Simulation summary

| formula | case | functional | remark | ¹⁷O quadrupole coupling C_Q (eQV_zz/h) [MHz] |
|---|---|---|---|---|
| amorphous InGaZnO4 | O atom (bonded to 1 In, 1 Ga and 2 Zn; to 1 Ga and 3 Zn without the defect; 2.18 Å from the defect) at an O vacancy (charge +2; the missing O was bonded to 2 In, 1 Ga and 1 Zn; nearest metals In at 2.3 Å, In at 2.3 Å, Zn at 2.5 Å, Ga at 2.9 Å and Ga at 3.2 Å) | LAK on r²SCAN geometries | such values missed their lab check; a learned potential made the glass | 2.47 |